When a (010) slab of InVO₄-V is calculated with GGA-PBEsol, the ionization potential is 6.91 eV.